Simulation summary

crystal & case & method & remark & result \\
\hline
SnO2 (P42/mnm) with W on 3.12% of the Sn sites (8.6×10²⁰ cm⁻³) & periodic array of neutral dopants, at the undoped r2SCAN lattice, no spin-orbit coupling & LAK on r²SCAN geometries & not checked against measurements & band velocity renormalization v/v$_{undoped}$ at the Fermi surface (corrected for Brillouin-zone folding) 0.98; retained spectral weight (unfolded band, Fermi surface) 96 %; W band character at E$_F$ 1.5 %; projected weight of the undoped band on the atom to be replaced, at the Fermi surface 1.8 % \\
heavily indium-doped silicon (Fd-3m, 3.12% of sites substituted, 1.5×10²¹ cm⁻³) & neutral dopants in a periodic supercell, undoped r2SCAN lattice parameters, without SOC & HSE06 on r²SCAN geometries & not checked against measurements; the mass is rough, as the band is strongly mixed & band velocity renormalization v/v$_{undoped}$ at the Fermi surface (corrected for Brillouin-zone folding) 1 \\
SiGe (F-43m) with Al on 1.56% of the Ge sites (3.7×10²⁰ cm⁻³) & ordered alloy, periodic array of neutral dopants, at the undoped r2SCAN lattice, no spin-orbit coupling & TASK on r²SCAN geometries & not checked against measurements & band velocity renormalization v/v$_{undoped}$ at the Fermi surface (corrected for Brillouin-zone folding) 0.98; retained spectral weight (unfolded band, Fermi surface) 95 %; Al band character at E$_F$ 1.6 %; projected weight of the undoped band on the atom to be replaced, at the Fermi surface 1.0 % \\
2H-WS2 (P63/mmc) with N on 1.56% of the S sites (5.7×10²⁰ cm⁻³) & bulk layered crystal, periodic array of neutral dopants, at the undoped r2SCAN+rVV10 lattice, no spin-orbit coupling & TASK on r²SCAN+rVV10 geometries & not checked against measurements; the mass is rough, as the band is strongly mixed & band velocity renormalization v/v$_{undoped}$ at the Fermi surface (corrected for Brillouin-zone folding) 0.86 \\
Ge (Fd-3m) with Sn on 0.781% of the Ge sites (3.4×10²⁰ cm⁻³) & periodic array of neutral dopants, at the undoped r2SCAN lattice, no spin-orbit coupling, conduction band edge taken at L & HSE06 on r²SCAN geometries & not checked against measurements & conduction band velocity normalized to the undoped band's at the level one electron per dopant would reach (corrected for the dopant array's band folding) 1; spectral weight of the unfolded conduction band at the hypothetical E$_F$ for n = N$_{dopant}$ 99 %; Sn-derived fraction of the conduction band (CB) at the nominal Fermi level for one electron per impurity 0.4 %; conduction-band character from the original atom on the dopant site before substitution, at the one-electron-per-dopant Fermi level 0.8 % \\
zinc-blende SiC (3C, F-43m) containing 4.5×10²⁰ P atoms/cm³ in place of 0.926% of the C atoms & neutral dopants in a periodic supercell, undoped r2SCAN lattice parameters, without SOC & LAK on r²SCAN geometries & not checked against measurements & band velocity renormalization v/v$_{undoped}$ at the Fermi surface (corrected for Brillouin-zone folding) 1; retained spectral weight (unfolded band, Fermi surface) 92 %; P band character at E$_F$ 1.5 %; projected weight of the undoped band on the atom to be replaced, at the Fermi surface 0.2 % \\
hexagonal GaN (P63mc) with Sn substituting for 6.25% of the Ga atoms (2.7×10²¹ cm⁻³) & neutral dopants in a periodic supercell, undoped r2SCAN lattice parameters, without SOC & TASK on r²SCAN geometries & not checked against measurements; the mass is rough, as the band is strongly mixed & band velocity renormalization v/v$_{undoped}$ at the Fermi surface (corrected for Brillouin-zone folding) 0.85 \\
SiGe (F-43m) with Sb on 3.12% of the Ge sites (7.3×10²⁰ cm⁻³) & ordered alloy, periodic array of neutral dopants, at the undoped r2SCAN lattice, no spin-orbit coupling & HSE06 on r²SCAN geometries & not checked against measurements & band velocity renormalization v/v$_{undoped}$ at the Fermi surface (corrected for Brillouin-zone folding) 1.01; retained spectral weight (unfolded band, Fermi surface) 92 %; Sb band character at E$_F$ 5.4 %; projected weight of the undoped band on the atom to be replaced, at the Fermi surface 1.7 % \\